DFT results

Task: estimate the PBEsol result for Fr2RbH3 [I4/mmm] (-3% biaxial strain in the (100) plane).
Answer: volume 28.9 Å³/atom

Task: estimate the MACE-MPA-0 (machine-learned potential) result for Ta3Nb3MoW2Mn3 [Imm2].
Answer: shear modulus (Hill average) 93.48 GPa, Young's modulus (Hill average) 250.8 GPa, highest zone-centre vibration of the computed cell 229.4 cm⁻¹, energy of mixing from TaNbMoMn and TaNbWMn in the F-43m structure 1.734 meV/atom, Poisson's ratio (Hill average) 0.341 and longitudinal speed of sound in a polycrystal 5.536 km/s